Pt8La2SrBa [Immm] was studied in DFT (r2SCAN), where its minimum optical phonon frequency ω_min at the Γ point (imaginary modes negative) equals 39.16 cm-1.

Within DFT (LDA), In2Te3 [I41md] is found to have a minimum optical phonon frequency ω_min at the Γ point (imaginary modes negative) of 22.23 cm-1.

BiInSe2 [R3m] was studied in PET-OMat-S (machine-learned potential), where its minimum optical phonon frequency ω_min at the Γ point (imaginary modes negative) equals 45.42 cm-1.

Within DFT (PBEsol), Mg2ZrN2 [P-3m1] (-3% uniaxial strain along [0001], other dimensions held) is found to have a minimum optical phonon frequency ω_min at the Γ point (imaginary modes negative) of 183.5 cm-1.